[LAK on r2SCAN geometries] a-Ga-Zn-O (cation ratio Ga:Zn = 2:1), Ga atom (bonded to 3 O; to 4 O without the defect; 1.84 Å from the defect) at an O vacancy (charge 0; the missing O was bonded to 2 Ga and 1 Zn; nearest metals Zn at 1.5 Å, Ga at 1.6 Å, Ga at 1.8 Å, Ga at 3.1 Å and Ga at 3.3 Å) (remark: such values missed their lab check; a learned potential made the glass): ⁷¹Ga quadrupolar coupling constant C_Q = 21.3 MHz
[PBEsol on HSE06 geometries] elemental silicon-I, Rh at an interstitial site, charge +1, spin 1, about Td symmetry, nucleus: Si with 4 Si at 2.33 to 2.40 Å and 1 Rh at 2.48 Å, 2.48 Å from the atom with the most spin, mean of 4 alike (remark: not a gapped ground state in this method; the isotropic part lacks core polarization): ²⁹Si isotropic hf coupling (A_xx + A_yy + A_zz)/3 = -4.58 MHz, b(²⁹Si) (A∥ = a + 2b) = 2.43 MHz
[ωB97M-V//r2SCAN+rVV10] bulk crystalline MgCl2 (R-3m), etch reaction MgCl2(s) + dmpe(g) → MgCl2(dmpe)(g) (dmpe = 1,2-bis(dimethylphosphino)ethane) (remark: only r2SCAN+rVV10 has a lab check's verdict): ΔE_rxn per atom removed (overall reaction) = 0.95 eV
[r2SCAN+rVV10] amorphous In2O3, reaction In-O + H2S → In-SH + H-O of one molecule with one In-O bond, at one 2.12 Å bond picked for a low transition state, with the attacked In bonded to 6 O, and the leaving O to 3 In at angles of 93° and 102° to the bond (remark: this method missed its lab check on reaction energies; a learned potential made the glass; other bonds change too; the search is unsure in glasses with a metal; the molecule falls apart with no barrier): reaction energy relative to the gas-phase molecule and the pristine glass (negative = exothermic) = 0.91 eV
[PBEsol ΔSCF on HSE06 geometries] amorphous Al2O3 with an orthorhombic Hf0.5Zr0.5O2(100) overlayer, Hf atom (bonded to 6 O at 2.01 to 2.22 Å; 2.2 Å from the defect's centre; 1.1 Å into the orthorhombic Hf0.5Zr0.5O2 from the interface) at an O vacancy (charge +2; at the interface) in a stack (remark: atoms' shifts narrowly missed their lab check; one small model of the interface; the alloy is an ordered stand-in; the frozen core made Hf's shifts 21% too large in test molecules): Hf 4f core-level shift from the average line within undefected orthorhombic-phase Hf0.5Zr0.5O2 = 0.97 eV, initial-state ΔE_B of Hf 4f relative to the mean line in orthorhombic Hf0.5Zr0.5O2 without the defect = 0.88 eV, final-state (screening) component of the Hf 4f binding-energy shift with respect to the mean peak position inside the orthorhombic Hf0.5Zr0.5O2 without the defect = 0.09 eV
[r2SCAN ΔSCF] a-In-Ga-O (cation ratio In:Ga = 2:1), O atom (neighbours Ga at 1.84 Å (which has 3 O), In at 2.09 Å (5 O), In at 2.13 Å (6 O); 3.39 Å from the defect) at an O vacancy holding one H (charge -1; as H on metal; the missing O was bonded to 2 In and 2 Ga; nearest metals In at 1.9 Å, Ga at 1.9 Å, Ga at 2.1 Å, In at 2.6 Å and Ga at 3.5 Å) (remark: not checked against measurements; a learned potential made the glass; metals trap two of the electrons, and in HSE06 such forms are almost never as stable as charge +1; without the cell's charged background, about 0.2 eV higher per unit of positive charge): ΔE_B(O 1s) with respect to the pristine-film O average = -0.03 eV
[rev-vdW-DF2] (101) surface of α-cristobalite SiO2 with 4.9 Q³ silanols/nm², band of the antisymmetric Ti-O stretch of O bonded to C and Ti (mixed with the O-C stretch of CH3 bonded to O; one mode per cell) at the reacting site after the step Hf-O-H* + Ti(OMe)4 → Hf-O-Ti(OMe)3* + MeOH (earlier: HfCl4 binds at O-H and loses Cl as HCl, then H2O replaces the grafted group's Cl with OH, releasing HCl (three times)), in-plane cell area of 1.6 nm² (remark: not checked against measurements; the product may have lower forms): surface-normal component of the infrared intensity per cell = 36 km/mol
[G0W0@ωB97X-D3(BJ)//ωB97X-D3(BJ)] gaseous WF4Cl2, name: dichlorotetrafluorotungsten (remark: not checked against measurements): binding energy of occupied level 1 counted down from the HOMO, degenerate levels counted once = 12.7 eV, binding energy of occupied level 2 counted down from the HOMO, degenerate levels counted once = 12.8 eV, binding energy of occupied level 3 counted down from the HOMO, degenerate levels counted once = 13.2 eV, binding energy of occupied level 4 counted down from the HOMO, degenerate levels counted once = 15.2 eV, binding energy of occupied level 5 counted down from the HOMO, degenerate levels counted once = 15.9 eV, binding energy of occupied level 6 counted down from the HOMO, degenerate levels counted once = 16.0 eV